Simulation summary

formula, space group, functional, atomic volume [Å³ per atom]
Mo2O3 (molybdenum(III) oxide), "R-3c, No. 167", DFT (r2SCAN), 10.5
ClI2Sc, "C2/m, No. 12", r2SCAN+D3(BJ), 35.8